LAK predicts that 2H delafossite CuO2Y (+2.4% biaxial strain in (10-10), no Poisson relaxation) (remark: doubtful) has a hole mass (harmonic mean over directions) of 4.045 m_e.

GGA-PBEsol predicts that CdMgS4Zn2 [No. 121] has a hole mass (harmonic mean over directions) of 0.427 m_e, a shear modulus (Hill average) of 24.12 GPa, a Young's modulus (Hill average) of 64.76 GPa, an elastic constant C11 of 85.11 GPa and an elastic constant C12 of 58.68 GPa.

GGA-PBEsol gives BeCd2Mg3Se6 [No. 156] a hole mass (harmonic mean over directions) of 0.387 m_e, a shear modulus (Hill average) of 14.73 GPa, a Young's modulus (Hill average) of 40.37 GPa, an elastic constant C11 of 68.47 GPa and an elastic constant C12 of 42.42 GPa.

LDA predicts that RbKTiCl6 [I-4] (on the lattice of RbKZrCl6) (remark: doubtful) has a hole mass (harmonic mean over directions) of 3.068 m_e.

r²SCAN predicts that Cd4GeO8Si [No. 10] (remark: doubtful) has a hole mass (harmonic mean over directions) of 2.603 m_e.

GGA-PBEsol predicts that germanium oxide [No. 61] has a hole mass (harmonic mean over directions) of 4.105 m_e.

revTPSS gives Ca2InSbO6 [R3] a hole mass (harmonic mean over directions) of 2.663 m_e.

r²SCAN gives AsGaHRb [No. 186] a hole mass (harmonic mean over directions) of 0.211 m_e, a shear modulus (Hill average) of 25.11 GPa, a Young's modulus (Hill average) of 61.28 GPa, an elastic constant C11 of 81.93 GPa and an elastic constant C12 of 27.17 GPa.

vdW-DF gives C2H6Cd [No. 14] (external pressure of 1 GPa) (remark: doubtful) a hole mass (harmonic mean over directions) of 3.655 m_e.

LDA gives Pb3STe2 [No. 156] (remark: doubtful) a hole mass (harmonic mean over directions) of 0.252 m_e.

vdW-DF3-opt1 predicts that vacancy-ordered double perovskite caesium hexachloroplatinate (ε_[110] = +0.8%, uniaxial) (remark: doubtful) has a hole mass (harmonic mean over directions) of 3.104 m_e.

r²SCAN predicts that MgS2Sr [No. 59] has a hole mass (harmonic mean over directions) of 0.713 m_e, a shear modulus (Hill average) of 30.51 GPa, a Young's modulus (Hill average) of 77.58 GPa, a Poisson's ratio (Hill average) of 0.271 and a longitudinal speed of sound in a polycrystal of 5.570 km/s.

r²SCAN+D3(BJ) predicts that C4H9PO4Te [No. 7] has a hole mass (harmonic mean over directions) of 1.439 m_e.

r²SCAN predicts that CdCl3 [No. 5] (remark: doubtful: it relaxed to a cell whose proportions differ from the given one's by over 8%) has a hole mass (harmonic mean over directions) of 3.903 m_e.

GGA-PBEsol gives As2Mg2PSbSi2 [No. 5] a hole mass (harmonic mean over directions) of 0.231 m_e.

rVV10 gives C38H22 [P21/c] a hole mass (harmonic mean over directions) of 2.841 m_e.